At the DFT-HSE06 level, the point defect N_i in gallium nitride (charge +2, spin 1/2, about C1 symmetry, nucleus: Ga with 4 N at 1.89 to 2.05 Å, 2.77 Å from the atom with the most spin) (remark: the isotropic part lacks core polarization) shows an isotropic hyperfine parameter a(⁶⁹Ga) of 66.7 MHz and a b(⁶⁹Ga) (axial hf term, A∥ = a + 2b) of 21.2 MHz.